Computed values

According to PBEsol, neutral H in an interstitial position in SrPt3Ga2 (space group P6/mmm, no. 191) (36 atoms per supercell, pure elements as reference) has an energy of formation of 0.15 eV. According to r2SCAN+SOC, Ag at the Nb position in NbPt2 (space group Immm, no. 71) (substitution level 1/9) (remark: doubtful: it includes the strain energy of another functional's geometry) has a substitution energy of 2.77 eV.